Simulation summary

When AlBN2 [P3m1] is calculated with LAK, the hole conductivity effective mass (directional harmonic mean) is 0.816 m0.
When tetragonal ScInN2 [P4/mmm, no. 123] is calculated with SCAN (remark: doubtful), the hole conductivity effective mass (directional harmonic mean) is 0.521 m0.